Simulation summary

With LAK on r2SCAN geometries, we obtain for an In atom (bonded to 5 O; 3.31 Å from the defect) at an O vacancy (charge +2; the missing O was bonded to 2 In and 2 Zn; nearest metals Zn at 2.1 Å, In at 2.2 Å, In at 2.3 Å, Zn at 2.4 Å and Zn at 3.2 Å) in amorphous oxide with a metal composition of In:Ga:Zn = 5:1:6 (remark: such values missed their lab check, which had only other elements; a learned potential made the glass) a nuclear quadrupole interaction constant C_Q(¹¹⁵In) of -99 MHz.

With LAK on r2SCAN geometries, we obtain for an In atom (bonded to 6 O; to 5 O without the defect; 3.98 Å from the defect) at interstitial H (charge -1; as H on metal; nearest metals In at 1.9 Å, In at 2.3 Å, Ga at 3.0 Å, Ga at 3.1 Å and In at 3.2 Å) in amorphous In-Ga oxide (In:Ga = 2:1) (remark: such values missed their lab check, which had only other elements; a learned potential made the glass; usually not the lowest form at this charge; the sign means little, as η is near 1) a nuclear quadrupole interaction constant C_Q(¹¹⁵In) of 119 MHz.

With r2SCAN meta-GGA, we obtain for an In atom (bonded to 6 O; 3.53 Å from the defect) at an O vacancy (charge 0; the missing O was bonded to 1 In and 2 Ga; nearest metals In at 1.5 Å, Ga at 1.6 Å, Ga at 2.4 Å, Zn at 2.7 Å and In at 3.4 Å) in amorphous oxide with a metal composition of In:Ga:Zn = 3:1:1 (remark: such values missed their lab check, which had only other elements; a learned potential made the glass) a nuclear quadrupole interaction constant C_Q(¹¹⁵In) of -234 MHz and a quadrupolar asymmetry parameter η$_Q$ of 0.60.

Calculations on an In atom (bonded to 4 O; 3.47 Å from the defect) at interstitial H (charge -1; as a hydroxyl; nearest metals In at 2.5 Å, In at 2.6 Å, In at 2.8 Å, In at 2.9 Å and In at 3.0 Å) in amorphous In$_2$O$_3$ with LAK on r2SCAN geometries (remark: such values missed their lab check, which had only other elements; a learned potential made the glass; it may ionize in a larger cell; metals trap two of the electrons, and in HSE06 such forms are almost never as stable as charge +1; includes a lasting rearrangement of the glass) yield a nuclear quadrupole interaction constant C_Q(¹¹⁵In) of -260 MHz.

With HSE06 on r2SCAN geometries, we obtain for an In atom (bonded to 5 O at 2.08 to 2.30 Å) in amorphous oxide with a metal composition of In:Ga:Zn = 2:1:2 (defect-free, quenched sample 5) (remark: such values missed their lab check, which had only other elements; a learned potential made the glass) a nuclear quadrupole interaction constant C_Q(¹¹⁵In) of 255 MHz.

Calculations on an In atom (bonded to 6 O at 2.15 to 2.38 Å) in a-In-Zn-O (cation ratio In:Zn = 1:2) (defect-free, quenched sample 4) with HSE06 on r2SCAN geometries (remark: such values missed their lab check, which had only other elements; a learned potential made the glass) yield a nuclear quadrupole interaction constant C_Q(¹¹⁵In) of -109 MHz.

With r2SCAN meta-GGA, we obtain for an In atom (bonded to 4 O; to 5 O without the defect; 2.37 Å from the defect) at an O vacancy (charge +2; the missing O was bonded to 1 In and 2 Ga; nearest metals Ga at 2.0 Å, In at 2.4 Å, Ga at 3.0 Å, Ga at 3.1 Å and Ga at 3.2 Å) in amorphous In-Ga-Zn oxide (In:Ga:Zn = 1:2:1) (remark: such values missed their lab check, which had only other elements; a learned potential made the glass) a nuclear quadrupole interaction constant C_Q(¹¹⁵In) of 296 MHz and a quadrupolar asymmetry parameter η$_Q$ of 0.11.

Calculations on an In atom (bonded to 6 O; 3.64 Å from the defect) at an O vacancy holding two H (charge +2; as one H on metal and a hydroxyl; the missing O was bonded to 3 In and 1 Ga; nearest metals In at 2.0 Å, In at 2.2 Å, Ga at 2.4 Å, In at 2.8 Å and In at 3.8 Å) in a-In-Ga-O (cation ratio In:Ga = 1:1) with r2SCAN meta-GGA (remark: such values missed their lab check, which had only other elements; a learned potential made the glass) yield a nuclear quadrupole interaction constant C_Q(¹¹⁵In) of -298 MHz and a quadrupolar asymmetry parameter η$_Q$ of 0.45.

Calculations on an In atom (bonded to 6 O; 3.24 Å from the defect) at an O vacancy holding one H (charge +1; as H on metal; the missing O was bonded to 1 In and 2 Zn; nearest metals Zn at 1.8 Å, Zn at 1.9 Å, In at 2.0 Å, In at 3.2 Å and In at 3.7 Å) in a-In-Zn-O (cation ratio In:Zn = 5:1) with LAK on r2SCAN geometries (remark: such values missed their lab check, which had only other elements; a learned potential made the glass) yield a nuclear quadrupole interaction constant C_Q(¹¹⁵In) of -216 MHz.

With HSE06 on r2SCAN geometries, we obtain for an In atom (bonded to 5 O; 3.64 Å from the defect) at an O vacancy with one H 2.9 Å away (charge -1; as H on metal; the missing O was bonded to 3 In and 1 Zn; the metals nearest to the vacant site are In at 1.9 Å, In at 2.1 Å, Zn at 2.2 Å, In at 2.2 Å and In at 3.6 Å) in amorphous oxide with a metal composition of In:Ga:Zn = 4:1:1 (remark: such values missed their lab check, which had only other elements; a learned potential made the glass; it may ionize in a larger cell; metals trap two of the electrons, and in HSE06 such forms are almost never as stable as charge +1) a nuclear quadrupole interaction constant C_Q(¹¹⁵In) of -215 MHz.

Calculations on an In atom (bonded to 6 O at 2.09 to 2.35 Å) in amorphous In-Ga oxide (In:Ga = 1:2) (defect-free, quenched sample 3) with r2SCAN meta-GGA (remark: such values missed their lab check, which had only other elements; a learned potential made the glass) yield a nuclear quadrupole interaction constant C_Q(¹¹⁵In) of -166 MHz and a quadrupolar asymmetry parameter η$_Q$ of 0.64.

With HSE06 on r2SCAN geometries, we obtain for an In atom (bonded to 5 O and 1 H; to 5 O without the defect; 2.34 Å from the defect) at interstitial H (charge -1; as H on metal; nearest metals Ga at 1.6 Å, In at 2.3 Å, Ga at 3.0 Å, In at 3.1 Å and Ga at 3.2 Å) in amorphous In-Ga oxide (In:Ga = 1:5) (remark: such values missed their lab check, which had only other elements; a learned potential made the glass; usually not the lowest form at this charge) a nuclear quadrupole interaction constant C_Q(¹¹⁵In) of 137 MHz.

With HSE06 on r2SCAN geometries, we obtain for an In atom (bonded to 5 O at 2.06 to 2.16 Å) (the lower in coupling of 2 such) in amorphous In-Ga oxide (In:Ga = 3:1) (defect-free, quenched sample 7) (remark: such values missed their lab check, which had only other elements; a learned potential made the glass) a nuclear quadrupole interaction constant C_Q(¹¹⁵In) of 189 MHz.

Calculations on an In atom (bonded to 6 O; 2.49 Å from the defect) at interstitial H (charge -1; as a hydroxyl; nearest metals In at 2.5 Å, In at 2.7 Å, In at 2.8 Å, In at 2.8 Å and In at 3.1 Å) in a-In-Zn-O (cation ratio In:Zn = 1:1) with r2SCAN meta-GGA (remark: such values missed their lab check, which had only other elements; a learned potential made the glass; it may ionize in a larger cell; metals trap two of the electrons, and in HSE06 such forms are almost never as stable as charge +1) yield a nuclear quadrupole interaction constant C_Q(¹¹⁵In) of 189 MHz and a quadrupolar asymmetry parameter η$_Q$ of 0.67.

Calculations on an In atom (bonded to 4 O at 2.03 to 2.21 Å) in amorphous oxide with a metal composition of In:Ga:Zn = 1:1:2 (defect-free, quenched sample 8) with HSE06 on r2SCAN geometries (remark: such values missed their lab check, which had only other elements; a learned potential made the glass) yield a nuclear quadrupole interaction constant C_Q(¹¹⁵In) of -397 MHz.

With HSE06 on r2SCAN geometries, we obtain for an In atom (bonded to 4 O; to 5 O without the defect; 2.52 Å from the defect) at an O vacancy holding one H (charge -1; as H on metal; the missing O was bonded to 4 In; nearest metals In at 2.0 Å, In at 2.5 Å, In at 2.5 Å, Ga at 2.7 Å and In at 3.2 Å) in amorphous oxide with a metal composition of In:Ga:Zn = 10:1:1 (remark: such values missed their lab check, which had only other elements; a learned potential made the glass; it may ionize in a larger cell; metals trap two of the electrons, and in HSE06 such forms are almost never as stable as charge +1; includes a lasting rearrangement of the glass; the sign means little, as η is near 1) a nuclear quadrupole interaction constant C_Q(¹¹⁵In) of 251 MHz.

With r2SCAN meta-GGA, we obtain for an In atom (bonded to 6 O; 3.47 Å from the defect) at interstitial H (charge -1; as H on metal; nearest metals Ga at 1.6 Å, In at 2.0 Å, Zn at 3.0 Å, Ga at 3.1 Å and In at 3.5 Å) in amorphous oxide with a metal composition of In:Ga:Zn = 2:3:1 (remark: such values missed their lab check, which had only other elements; a learned potential made the glass; usually not the lowest form at this charge; includes a lasting rearrangement of the glass) a nuclear quadrupole interaction constant C_Q(¹¹⁵In) of 173 MHz and a quadrupolar asymmetry parameter η$_Q$ of 0.85.

With HSE06 on r2SCAN geometries, we obtain for an In atom (bonded to 6 O at 2.10 to 2.43 Å) in amorphous In-Ga-Zn oxide (In:Ga:Zn = 3:2:1) (defect-free, quenched sample 7) (remark: such values missed their lab check, which had only other elements; a learned potential made the glass) a nuclear quadrupole interaction constant C_Q(¹¹⁵In) of 308 MHz.

With LAK on r2SCAN geometries, we obtain for an In atom (bonded to 6 O; 3.12 Å from the defect) at an O vacancy (charge +2; the missing O was bonded to 2 In and 1 Ga; nearest metals In at 2.0 Å, In at 2.3 Å, Ga at 2.5 Å, In at 3.1 Å and In at 3.4 Å) in amorphous oxide with a metal composition of In:Ga:Zn = 2:1:1 (remark: such values missed their lab check, which had only other elements; a learned potential made the glass; includes a lasting rearrangement of the glass) a nuclear quadrupole interaction constant C_Q(¹¹⁵In) of -169 MHz.

Calculations on an In atom (bonded to 5 O; 2.79 Å from the defect) at an O vacancy (charge +2; the missing O was bonded to 3 In; nearest metals In at 2.3 Å, In at 2.7 Å, In at 2.8 Å, Zn at 2.9 Å and Zn at 3.0 Å) in a-In-Zn-O (cation ratio In:Zn = 2:1) with LAK on r2SCAN geometries (remark: such values missed their lab check, which had only other elements; a learned potential made the glass; includes a lasting rearrangement of the glass) yield a nuclear quadrupole interaction constant C_Q(¹¹⁵In) of 218 MHz.

With HSE06 on r2SCAN geometries, we obtain for an In atom (bonded to 6 O; to 5 O without the defect; 2.74 Å from the defect) at interstitial H (charge -1; as a hydroxyl; nearest metals Ga at 2.5 Å, Ga at 2.7 Å, In at 2.7 Å, In at 2.7 Å and Zn at 2.8 Å) in amorphous oxide with a metal composition of In:Ga:Zn = 1:4:1 (remark: such values missed their lab check, which had only other elements; a learned potential made the glass; metals trap two of the electrons, and in HSE06 such forms are almost never as stable as charge +1; includes a lasting rearrangement of the glass; the sign means little, as η is near 1) a nuclear quadrupole interaction constant C_Q(¹¹⁵In) of -147 MHz.

With LAK on r2SCAN geometries, we obtain for an In atom (with a share of the trapped electrons; neighbours O at 2.11, 2.21, 2.27 and 2.59 Å; H at 2.08 Å; nearest metal In at 2.84 Å; 1.55 Å from the defect) at an O vacancy holding one H (charge -1; as H on metal; the missing O was bonded to 2 In and 1 Zn; nearest metals In at 1.5 Å, In at 1.8 Å, Zn at 2.1 Å, Ga at 3.3 Å and Zn at 3.5 Å) in a-InGaZnO$_4$ (low density, 5.24 g/cc) (remark: such values missed their lab check, which had only other elements; a learned potential made the glass; it may ionize in a larger cell; metals trap two of the electrons, and in HSE06 such forms are almost never as stable as charge +1) a nuclear quadrupole interaction constant C_Q(¹¹⁵In) of 208 MHz and a quadrupolar asymmetry parameter η$_Q$ of 0.26.